formula; system; theory; remark; atomic s spin population ρ_s in the PAW sphere [electrons]; atomic p spin population (PAW sphere) [electrons]; d spin density integrated over the atom's PAW sphere [electrons]
amorphous InGaZnO4 of low density (5.53 g/cm³); "In atom (neighbours O at 2.05, 2.07, 2.08, 2.15 and 2.44 Å; nearest metal Zn at 3.00 Å; 4.94 Å from the defect) at an O vacancy (charge +1; the missing O was bonded to 1 In, 1 Ga and 1 Zn; nearest metals Ga at 1.7 Å, Zn at 1.9 Å, In at 2.3 Å, Ga at 2.8 Å and Ga at 3.3 Å)"; DFT (r2SCAN); "a learned potential made the glass; this form is never the stable one in HSE06"; 0.003; 0.004; 0.001